Simulation summary

TiNiCd (P-62m), neutral Ni vacancy (next to 3 Cd, 2 Ni and 6 Ti), 27-atom cell, from the pure elements by SevenNet-0 (machine-learned potential) (remark: doubtful: it relaxed to a cell whose proportions differ from the given one's by over 8%) → formation energy 0.2 eV
orthorhombic In2Ga2Sb3P (Fmm2, No. 42) by PBE (remark: doubtful: it includes the strain energy of another functional's geometry) → energy of mixing from InGaSb2 and InGaP2 in the P-4m2 structure 24.05 meV/atom
orthorhombic KFeCl3 (Pnma, No. 62), (001)-oriented surface, d_slab = 21.3 Å by LDA (remark: doubtful: it includes the strain energy of another functional's geometry) → surface energy 0.4 J/m2
GaS, neutral S-on-Ga antisite (S(Ga)) in a sheet, 36-site supercell by LDA (remark: doubtful) → net spin moment of the cell 1 μB
orthorhombic SiTeS (I212121, No. 24) by SevenNet-l3i5 (machine-learned potential) → bulk modulus 18 GPa
L10 PdPt (P4/mmm), (101) surface, 11.2 Å film by r2SCAN+D3(BJ)-ATM → density of states within about 0.2 eV of the Fermi level 1.815 states/eV per atom
monoclinic Ti5CN4 (C2/m, No. 12), neutral vacant Ti site (Va(Ti)) (next to 2 C and 4 N), 30-site supercell by PBEsol → density of states within about 0.4 eV of the Fermi level 0.292 states/eV per atom
tetragonal CaCuO2 (P4/mmm, No. 123), Y atom occupying a Ca lattice site (Y(Ca)), 1/8 substitution by SCAN → density of states within about 0.4 eV of the Fermi level 0.167 states/eV per atom
stibiocolumbite (SbNbO4), Sn atom occupying a Sb lattice site (Sn(Sb)), 25% Sn doping by r2SCAN → net spin moment of the cell 1 μB
trigonal WNbSe2Te2 (P3m1, No. 156), Ta atom occupying a Nb lattice site (Ta(Nb)), 1/4 substitution by PBE+D3(BJ) → substitution energy 0.2 eV
rutile TiO2 (P42/mnm, No. 136), (001)-oriented surface, d_slab = 7.4 Å by HSE06 → calculated band gap 3.1 eV; vs experiment: bulk TiO2 (rutile, P42/mnm): band gap = 3.05 eV (approximate)
Ru, (10-10)-oriented surface, d_slab = 11.6 Å by LDA → surface energy 3.6 J/m2